SiO2 (Pna21) | r²SCAN+rVV10 | magnetic moment: 0.0 μB per atom
ruthenarsenite (RuAs) | r²SCAN+rVV10 | magnetic moment: 0.0 μB per atom
SnY3B (Pm-3m) | r²SCAN+rVV10 | magnetic moment: 0.0 μB per atom
ZrGeO4 (I41/amd) | PBEsol | magnetic moment: 0.0 μB per atom
LuSc2Tc (Fm-3m) | r²SCAN+rVV10 | magnetic moment: 0.0 μB per atom
Cu6LaP2 (P4/mmm) | r²SCAN | magnetic moment: 0.0 μB per atom
PtSrAs (P63/mmc) | r²SCAN+rVV10 | magnetic moment: 0.0 μB per atom
NbW3Te6Se2 (Pmm2) | r²SCAN+rVV10 | magnetic moment: 0.0 μB per atom